Calculated properties

| crystal | system | theory | remark | thermochemical threshold energy at 0 K [eV] |
|---|---|---|---|---|
| the gas-phase ion-pair formation e⁻ + TiCl2(NH2) → TiCl(NH2)⁺ + Cl⁻ + e⁻ | - | ωB97M-V//ωB97X-D3(BJ) | not checked against measurements | 8.37 |
| the gas-phase dissociative ionization e⁻ + ZnFI → ZnI⁺ + F + 2 e⁻ | - | PBE0-D3(BJ)//ωB97X-D3(BJ) | not checked against measurements | 13.27 |
| gas-phase dissociative electron attachment e⁻ + Ir(hfac)(CO) → Ir(hfac)⁻ + CO | hfac: hexafluoroacetylacetonato | r2SCAN-D4//ωB97X-D3(BJ) | not checked against measurements | 1.42 |
| gas-phase dissociative electron attachment e⁻ + InMe2(OSiMe3) → InMe(OSiMe3) + CH3⁻ | - | r2SCAN-D4//ωB97X-D3(BJ) | not checked against measurements | 2.47 |
| gas-phase dissociative electron attachment e⁻ + C5Me5H → C10H15⁻ (SMILES [CH2]C1=C(C)C(C)C(C)=C1C) + H | parent molecule: pentamethylcyclopentadiene | r2SCAN-D4//ωB97X-D3(BJ) | not checked against measurements | 2.98 |
| gas-phase dissociative electron attachment e⁻ + InCl2(Me-amd) → InCl2 + Me-amd⁻ | Me-amd: N,N'-dimethylacetamidinato | ωB97M-V//ωB97X-D3(BJ) | not checked against measurements | 1.84 |
| reaction AsO2H(g) + e⁻ → AsO2(g) + H⁻(g) | - | PBE0-D3(BJ)//ωB97X-D3(BJ) | not checked against measurements | 1.76 |
| the gas-phase dissociative ionization e⁻ + SnF3Br → SnF3⁺ + Br + 2 e⁻ | - | r2SCAN-D4//ωB97X-D3(BJ) | not checked against measurements | 13.22 |
| gas-phase dissociative ionization e⁻ + BMe(OMe)2 → BMe(OMe)⁺ + OCH3 + 2 e⁻ | - | ωB97M-V//ωB97X-D3(BJ) | not checked against measurements | 11.33 |
| gas-phase ion-pair formation e⁻ + SeH(SiMe3) → Se(SiMe3)⁺ + H⁻ + e⁻ | - | PBE0-D3(BJ)//ωB97X-D3(BJ) | not checked against measurements | 10.99 |
| gas-phase reaction e + YS → Y⁺ + S + 2e | - | r2SCAN-D4//ωB97X-D3(BJ) | not checked against measurements; a ground state's spin is unsure | 11.73 |
| gas-phase dissociative electron attachment e⁻ + BHEt2 → BEt2⁻ + H | - | CCSD(T)//ωB97X-D3(BJ) | not checked against measurements | 4.04 |
| gas-phase dissociative ionization e⁻ + CuCp(PMe3) → CuCp + PMe3⁺ + 2 e⁻ | - | ωB97M-V//ωB97X-D3(BJ) | not checked against measurements | 9.92 |
| gas-phase dissociative ionization e⁻ + SiMe2Cl2 → SiMeCl2 + CH3⁺ + 2 e⁻ | - | PBE0-D3(BJ)//ωB97X-D3(BJ) | not checked against measurements | 13.83 |
| dissociative ionization of gaseous TaFCl into TaCl + F⁺ + 2 e⁻ by electron impact | - | PBE0-D3(BJ)//ωB97X-D3(BJ) | not checked against measurements; includes a large, rough spin-orbit shift; a ground state's spin is unsure | 24.15 |
| dissociative electron ionisation of an isolated AlH2(OH) molecule into AlH(OH)⁺, atomic hydrogen and 2 outgoing electrons | - | ωB97M-V//ωB97X-D3(BJ) | not checked against measurements | 10.58 |
| dissociative electron attachment to gas-phase RhO(OH) yielding Rh(OH)⁻ + O | - | CCSD(T)//ωB97X-D3(BJ) | not checked against measurements; some of this molecule's thresholds have a large triples correction; a ground state's spin is unsure | 3.22 |
| gas-phase ion-pair formation e⁻ + SiCl(OMe)2 → Si(OMe)2⁺ + Cl⁻ + e⁻ | - | CCSD(T)//ωB97X-D3(BJ) | not checked against measurements | 7.74 |
| gas-phase ion-pair formation e⁻ + BMe2(O2CH) → BMe(O2CH)⁺ + CH3⁻ + e⁻ | - | ωB97M-V//ωB97X-D3(BJ) | not checked against measurements | 10.47 |
| dissociative electron ionisation of an isolated InOBr molecule into InBr⁺, atomic oxygen and 2 outgoing electrons | - | CCSD(T)//ωB97X-D3(BJ) | not checked against measurements | 11.55 |
| reaction AlH3(g) + e⁻ → AlH2(g) + H⁻(g) | - | B2GP-PLYP-D3(BJ)//ωB97X-D3(BJ) | not checked against measurements | 3.00 |
| the gas-phase dissociative ionization e⁻ + InMe → In + CH3⁺ + 2 e⁻ | - | CCSD(T)//ωB97X-D3(BJ) | not checked against measurements | 12.01 |
| reaction ZnHBr(g) + e⁻ → ZnBr(g) + H⁻(g) | - | B2GP-PLYP-D3(BJ)//ωB97X-D3(BJ) | not checked against measurements | 2.71 |
| gas-phase dissociative ionization e⁻ + BH(NMe2) → BH + NMe2⁺ + 2 e⁻ | - | ωB97M-V//ωB97X-D3(BJ) | not checked against measurements; a ground state's spin is unsure; the ion is taken intact, though it has a lower isomer | 13.39 |